Simulation summary

We ran HSE06 hybrid DFT on oxygen vacancy near the a-La2O3/a-HfO2 interface (distance to interface 1 = 5.4 Å, in a-HfO2, Hf coordination number 3) (remark: one site in one model; a metastable level; not converged with the cell's size; this method missed its lab check) and found that its transition level above valence band of amorphous La2O3 (+1/0) is 3.57 eV, its transition level below conduction band of amorphous La2O3 (+1/0) is 1.15 eV, its transition level above valence band of amorphous HfO2 (+1/0) is 4.25 eV and its transition level below conduction band of amorphous HfO2 (+1/0) is 1.31 eV.

When near-interfacial O_i defect in an a-La2O3/a-SiO2 stack (interface 1, depth 5.3 Å into a-La2O3, CN(La) = 3 and CN(O) = 1 for charge +2, CN(La) = 4 for charge -2) is calculated with HISS (remark: one site in one model; a metastable level in HSE06; includes a wider rearrangement of the stack; the same calculation in HSE06 missed its lab check), the transition level above valence band of amorphous La2O3 (0/-1) is 2.63 eV.